{"compound": "CaZn(AsO4)F", "space_group": "C2/c", "system": "holes", "method": "r2SCAN with spin–orbit coupling", "Seebeck coefficient at 900 K (doping 1e+18 per cm³) [μV/K]": 832, "Seebeck coefficient at 900 K (doping 1e+19 per cm³) [μV/K]": 634, "Seebeck coefficient at 900 K (doping 1e+20 per cm³) [μV/K]": 435, "Seebeck coefficient at 900 K (doping 1e+21 per cm³) [μV/K]": 236}
{"compound": "KAuF4", "space_group": "I4/mcm", "system": "holes", "method": "HSE06 with spin–orbit coupling", "remark": "The holes are so heavy that they may hop rather than move in bands, which the calculation assumes", "Seebeck coefficient at 900 K (doping 1e+18 per cm³) [μV/K]": 855, "Seebeck coefficient at 900 K (doping 1e+19 per cm³) [μV/K]": 657, "Seebeck coefficient at 900 K (doping 1e+20 per cm³) [μV/K]": 458, "Seebeck coefficient at 900 K (doping 1e+21 per cm³) [μV/K]": 256}